formula & space group & system & method & remark & result \\
\hline
CuSiON & Pmc2$_1$, orthorhombic & (001) facet & r2SCAN & may be polar & specific surface energy 1.9 J m-2 \\
ScIr$_3$B$_2$ & P6/mmm, hexagonal & - & PBEsol & - & mass density 14.01 g/cm^3; energy relative to competing phases 58 meV/atom; N(E$_F$) 0.27 per eV per atom \\
TaNi$_2$Rh & I4/mmm, tetragonal & - & r2SCAN & - & spectral width of the hyperbolic region 0.00 eV; C* (CIE L*C*h) 2; lightness L* 80; red–green coordinate a* -2; b* (yellowness/blueness) -2; minimum plasma energy over polarizations 3.22 eV \\
ordered Mg$_{0.25}$Cd$_{0.75}$S & P-43m, cubic & - & r2SCAN+rVV10 & - & mass density 4.18 g/cm^3; energy relative to competing phases 17 meV/atom; cohesion energy 3.25 eV per atom \\
Ta$_6$RhAu & Pm-3, cubic & - & r2SCAN & - & formation energy -0.2 eV per atom \\
FeCo$_3$Al$_2$ & P4/mmm, tetragonal & (103) facet & r2SCAN & - & work function Φ 4.9 eV \\
Sc6OsBi2 & P-62m & - & phonons alone in r2SCAN, at 300 K & - & electronic mean free path ℓ at room temperature calculated with r²SCAN 1.3 nm \\
n = 2 Ruddlesden–Popper Sr$_3$Ti$_2$O$_7$ & - & - & r2SCAN+rVV10 & - & mass density 5.09 g/cm^3; energy relative to competing phases -2 meV/atom; cohesion energy 6.43 eV per atom \\